- ordered Mg0.2Zn0.8O (space group P3m1, No. 156): r2SCAN average electron effective mass 0.29 mₑ